Computed values

gaseous GeF4(py)⁺, doublet, in loosely held pieces, cation of: tetrafluoro(pyridine)germanium
functional: ωB97X-D3(BJ)
Hirshfeld charge of the germanium atom: 0.79 e
algebraically smallest Hirshfeld charge of an individual fluorine atom: -0.20 e
maximum F partial atomic charge (Hirshfeld): -0.17 e
Hirshfeld spin density on Ge: 0.00
min. Hirshfeld spin on one F atom: 0.00
highest Hirshfeld-partitioned spin population at a single F center: 0.01

amorphous indium gallium zinc oxide with an atomic ratio of In:Ga:Zn = 3:2:1, O atom (bonded to 1 In, 2 Ga and 1 Zn; 3.18 Å from the defect) at an O vacancy (charge 0; the missing O was bonded to 2 In and 2 Ga; nearest metals In at 1.9 Å, Ga at 2.2 Å, In at 2.3 Å, Ga at 2.4 Å and In at 2.9 Å)
functional: r2SCAN meta-GGA
remark: such values missed their lab check; a learned potential made the glass
¹⁷O quadrupolar coupling constant C_Q: 3.15 MHz
electric field gradient asymmetry parameter: 0.33

acid hydrolysis of the Ge–O bond in Ge(OH)3-OSi(OH)3 (a cluster model of SiGe oxide) with aqueous H3O⁺, extra explicit waters: 3, etchant: 1 M, mechanism: associative
functional: r²SCAN-D4/SMD//B3LYP-D4
remark: this method missed its lab check; the change with temperature is unreliable; probably too high, as the hydronium must stay beside the bond
log10 of the per-bond transition state theory rate in s⁻¹ at 80 °C in 1 M etchant: 2.6
log10 of the per-bond transition state theory rate in s⁻¹ at 160 °C in 1 M etchant: 2.3

Si(110) surface covered with adsorbed hydrogen, reaction GaCl3(g) + H* → GaCl2* + HCl(g) (exchange with a surface group; the two bonds swap partners) at a surface Si atom, A = 1.25 nm² per surface cell
functional: RPBE//r²SCAN+rVV10
remark: not checked against measurements; a higher saddle may lie on the way; other bonds change too
activation barrier from the adsorbed state: 1.52 eV
E_TS relative to separated reactants: 1.71 eV
ΔE‡_rev (adsorbed products): 0.93 eV
max(E_j − E_i) over all states i and later states j of the reaction path, including the desorbed state: 1.71 eV

zb-Al0.75Sc0.25N with 18.8% of the cations replaced by Zn and 6.25% of the N sites left vacant for charge compensation, cell and ions relaxed to zero stress, single Al27Sc12Zn9N45 SQS cell
functional: DFT-LDA
remark: not checked against measurements
ΔE vs. wurtzite (B4): 88.7 meV per formula unit

amorphous indium gallium zinc oxide with an atomic ratio of In:Ga:Zn = 1:3:2, O atom (bonded to 2 Ga and 1 Zn; 3.15 Å from the defect) at an O vacancy holding one H (charge +1; as H on metal; the missing O was bonded to 3 Ga; nearest metals Ga at 1.7 Å, Ga at 2.0 Å, Ga at 2.2 Å, Ga at 3.5 Å and Ga at 3.5 Å)
functional: LAK on r²SCAN geometries
remark: such values missed their lab check; a learned potential made the glass
¹⁷O quadrupolar coupling constant C_Q: 5.10 MHz

reaction GaFBr2(g) + e⁻ → GaFBr(g) + Br⁻(g)
functional: PBE0-D3(BJ)//ωB97X-D3(BJ)
remark: not checked against measurements
minimum energy thermochemically required for the reaction at 0 K: 0.22 eV

α-cristobalite SiO2(101) with 4.9 single silanols per nm², O atom (in Cl3H2HfO3Si; bonded to H and Si; accepting an H bond from O, donating an H bond to O; one of 2 alike) of the adsorbed product of the step Si-O-H* + HfCl4 → Si-O-HfCl3* + HCl (earlier: SiCl4 binds at O-H and loses Cl as HCl, then H2O replaces the grafted group's Cl with OH, releasing HCl (three times)), coverage 0.61 per nm²
functional: r²SCAN ΔSCF on r²SCAN+rVV10 geometries
remark: not checked against measurements; the product may have lower forms
O 1s chemical shift referenced to the oxygen atom bonded to 2 H in the free H2O molecule: -1.95 eV
initial-state term of ΔE_B(O 1s) relative to O attached to 2 H in H2O gas: 0.23 eV
electronic relaxation part of the oxygen 1s XPS shift, referenced to O attached to 2 H in H2O vapour: -2.18 eV

the reaction Ir(acac)(CO)* → Ir(acac)* + CO* on Al/Ir-terminated IrAl(110), acac: acetylacetonate
functional: r²SCAN+rVV10//rev-vdW-DF2
remark: this method puts whole depositions too far uphill
reaction energy with each species adsorbed separately: 0.10 eV

a-InGaO (In:Ga = 3:1), O atom (bonded to 1 In and 2 Ga at 1.83 to 2.14 Å), quenched, defect-free, sample ID 4
functional: r²SCAN with semicore states
remark: such values missed their lab check; a learned potential made the glass
¹⁷O quadrupolar coupling constant C_Q: 5.15 MHz

thermal ALD of Cu on Cu(111) from [CuCl]3, then NH3, doses: 10 Pa for 2 s then 100 Pa for 10 s, with 5 s purges
functional: a mean-field microkinetic model on rev-vdW-DF2 (worse than guessing on published processes)
remark: this model missed its lab check; growth may be false or begin too cold, as the functionals may put it too far downhill; rests on which adsorbates are assumed to crowd each other
minimum ALD-window substrate temperature (50–400 °C scanned): 350 °C
ALD process window, max. temperature (50–400 °C scanned): 400 °C

a-InZnO (In:Zn = 1:1), Zn atom (bonded to 4 O; 3.98 Å from the defect) at an O vacancy (charge 0; the missing O was bonded to 4 In; nearest metals In at 1.7 Å, In at 2.2 Å, In at 2.3 Å, In at 2.6 Å and Zn at 3.1 Å)
functional: LAK on r²SCAN geometries
remark: such values missed their lab check; a learned potential made the glass; includes a lasting rearrangement of the glass
⁶⁷Zn quadrupolar coupling constant C_Q: 19.1 MHz

the aqueous reaction H2O2 + SiF2(OH)(OSiH3) → SiF2(OH)(OOH) + SiH3(OH), undissociated molecules at 1 mol/L in pure water, no explicit solvent
functional: DLPNO-CCSD(T)/CBS//B3LYP-D4 plus ωB97M-V/SMD solvation
remark: checked against only a few measurements
ΔG at 25 °C: 37.6 kJ/mol

Cl on an interfacial Si site (coincidence interface, Si-terminated CoSi2(111) / Ti(0001)), area per solute 0.86 nm², surface cell ratio 7:12, relative rotation 10.9°, residual Ti strain -2.2% / -2.2%
functional: GGA-PBEsol
remark: the same calculation in r2SCAN missed its lab check; an idealized interface, with no sites tried inside the Ti; the partner has distorted; the fracture surfaces are metastable; the interface was relaxed in a higher electronic state; the conductor would break within itself first
Rice-Wang strengthening energy per solute atom (positive = strengthening, negative = embrittling), solute remaining on the Ti surface: -2.29 eV

periclase (MgO), Ga(Mg), q = -1
functional: r2SCAN meta-GGA
remark: such values missed their lab check
initial-state contribution to the O 1s XPS binding-energy shift from the pristine crystal, averaged over 6 atoms 2.3 Å from the defect centre: -0.78 eV

amorphous Ga-Zn oxide (Ga:Zn = 1:5), O atom (neighbours Zn at 1.91 Å (which has 3 O), Zn at 1.94 Å (3 O), Zn at 1.95 Å (5 O), Zn at 1.95 Å (4 O); 2.49 Å from the defect) at an O vacancy holding one H (charge -1; as H on metal; the missing O was bonded to 4 Zn; nearest metals Zn at 1.4 Å, Zn at 1.6 Å, Zn at 1.8 Å, Zn at 2.2 Å and Zn at 3.6 Å)
functional: LAK on r²SCAN geometries
remark: such values missed their lab check; a learned potential made the glass; metals trap two of the electrons, and in HSE06 such forms are almost never as stable as charge +1; the sign means little, as η is near 1
¹⁷O quadrupolar coupling constant C_Q: -1.11 MHz
electric field gradient asymmetry parameter: 0.94